Calculated properties

compound & space group & method & bulk modulus B [GPa] \\
\hline
Na₂KCl₃ & P3̄m1 & DFT (LDA) & 29 \\